DFT results

Crystal, Space group, lab value, Functional, Bulk modulus [GPa]
MgSiAsP, I212121, -, PET-OMAD-S (machine-learned potential), 66
AlHf2TaB8, P6/mmm, -, PET-OMAD-S (machine-learned potential), 228
Zn3CuRh2, Cmmm, -, GGA-PBEsol, 177
Sr3SnSe4, Cmmm, -, PET-OMAD-S (machine-learned potential), 46
Pb4P2IBr, P2/m, -, PBEsol+SOC, 43
InAuNi2, P4/mmm, -, GGA-PBEsol, 170
Ta8Si3Ge, P422, -, MACE-MPA-0 (machine-learned potential), 242
ZrBaAs2O8, P-3m1, -, GGA-PBEsol, 62
Ta2CSb, P63/mmc, -, HSE, 202
Ca2Cu4SeS3, Cm, -, PET-MAD-S 1.6 (machine-learned potential), 75
B7N4P3, I-4m2, -, PET-OMAD-S (machine-learned potential), 250
TiNi2Si2, I4/mmm, -, HSE, 183
GaZn2Ag, R3m, -, HSE, 72
Sr7CaN4, R3m, -, GGA-PBEsol, 28
ZnCuRhMg, Pmmm, -, MACE-MPA-0 (machine-learned potential), 116
Sn3Mg4GeSb8, P1, -, GGA-PBEsol, 40
ZnRuMg, Imma, -, GGA-PBEsol, 130
NaK2Sb, F-43m, -, GGA-PBEsol, 17
HfGeO4, C2/m, HfGeO4 (I41/a): bulk modulus = 242 GPa, SevenNet-0 (machine-learned potential), 143
InGa5Sb6, P-4m2, -, GGA-PBEsol, 49
Au3Mo, P63/mmc, -, GGA-PBEsol, 198
SnZnPb2Se4, P2/m, -, GGA-PBEsol, 58
Ca2InIO6, R3, -, GGA-PBEsol, 77
Ru3Ti2P2, R3m, -, GGA-PBEsol, 231